Simulation summary

[r2SCAN ΔSCF on r2SCAN+rVV10 geometries] hydroxylated α-Al2O3(0001), with 15.3 bridging OH per nm², Al atom (bonded to 3 Cl, and to O of the surface) of intact adsorbed AlCl3, coverage 0.73 per nm² (remark: its lab check passed, but had no case like this): ΔBE(Al 2p3/2) vs. the substrate peak = 2.11 eV, Al 2p3/2 XPS shift due to initial-state effects, measured from the substrate's own peak = 1.95 eV, final-state (screening) contribution to the Al 2p3/2 binding energy shift from the substrate line = 0.16 eV